Computed values

r²SCAN predicts that YScIrO6 [P-31c] has an electric field gradient V_zz at Ir of 0.81 ×10²¹ V/m², an EFG asymmetry (Ir) of 0.36, an Ir quadrupolar coupling magnitude of 16.1 MHz and a highest NQR transition frequency for Ir of 8.21 MHz.
r²SCAN predicts that YTiTaIr2 [I-4m2] has an E_hull of 12 meV atom⁻¹.
G0W0@r2SCAN, plus r2SCAN's shift by spin-orbit coupling predicts that NaBa2Cu3S5 [C2/m, No. 12] (on the r2SCAN structure) has a computed smallest direct gap of 2.49 eV.
r²SCAN gives FeCo2Al3 [P4/mmm, No. 123] (remark: The state that began with all its spins parallel has moments of quite other sizes, and lies 19 meV per spin above this order in r2SCAN, which is far more than in the model. So its spins don't follow the model, and none of these values can be relied on) a paramagnetic Curie–Weiss temperature of 3560 K.
r2SCAN + spin-orbit coupling predicts that BaMg4Ge3 [P4/mmm, No. 123] (remark: The undoped crystal's own electrons and holes change the coefficient by 10 μV/K or more up to 10²⁰ per cm³ at 300 K, up to 10²¹ at 600 K and up to 10²¹ at 900 K, and the second set's often at heavier doping and lower temperature too. Those values hang on the overlap, and on giving electrons and holes the same relaxation time. r2SCAN can close a real gap. HSE06 gives these bands no gap) has an intrinsic Seebeck coefficient along the c axis at 900 K of 16 μV/K.
r2SCAN + spin-orbit coupling gives K3Fe2Cl9 [P-3m1, No. 164] a magnetic anisotropy energy (MAE) of 0.048 meV per magnetic atom.
r²SCAN gives HgIn [R-3m, No. 166] an electric field gradient V_zz at Hg of -19.1 ×10²¹ V/m², an EFG asymmetry (Hg) of 0.00, a Hg quadrupolar coupling magnitude of 179 MHz and a highest NQR transition frequency for Hg of 89.5 MHz.
r2SCAN + spin-orbit coupling gives electrons in AgAlO2 [P63/mmc] a Seebeck coefficient at 300 K and a carrier concentration of 1e+21 cm⁻³ of -24 μV/K.
r²SCAN gives Ca5Ag [C2/m, No. 12] a net spin moment of 0.00 μ_B/atom.
r²SCAN gives the 193Ir Mössbauer spectrum of IrAu2Zn3 [Cmmm] a quadrupole splitting (QS) at the Ir site of 2.12 mm/s, an electric field gradient V_zz at Ir of 13.8 ×10²¹ V/m² and an EFG asymmetry (Ir) of 0.10.
r2SCAN+rVV10 predicts that a statistically disordered mixed crystal of WxCr1−xTe2 (x = 0.875) [P63/mmc, No. 194] has a ΔH_mix of 13.4 meV atom⁻¹, a regular solution parameter Ω of 0.368 eV per shared site and a spin magnetisation per atom of 0.00 μ_B/atom.
r²SCAN predicts that YbAu [Pnma, No. 62] has an electric field gradient V_zz at Au of 13.8 ×10²¹ V/m², an EFG asymmetry (Au) of 0.41, an Au quadrupolar coupling magnitude of 183 MHz and a highest NQR transition frequency for Au of 93.8 MHz.
r²SCAN gives Ca11(CN2)2N6 [P42/mnm] (at 300 K) a percentage share of four-phonon interactions in the scattering of heat-conducting phonons of 32.
r²SCAN predicts that 193Ir Mössbauer spectroscopy of Ce2IrIn8 [P4/mmm, No. 123] has a quadrupole splitting (QS) at the Ir site of -0.21 mm/s, an electric field gradient V_zz at Ir of -1.39 ×10²¹ V/m² and an EFG asymmetry (Ir) of 0.00.
r2SCAN+rVV10 with HSE06 band edges predicts that the Al(001)/γ-LiAlO2-type LiAlO2(100) interface has an n-type barrier height of 2.22 eV.
r²SCAN gives KAg2IrF8 [P2/m] a density of states at the Fermi energy including spin-orbit interaction of 0.16 per eV per atom.